Calculations on In₂ZnSiO₆ in R3̄ with SevenNet-l3i5 (machine-learned potential) yield an E_form of -1.75 eV per atom.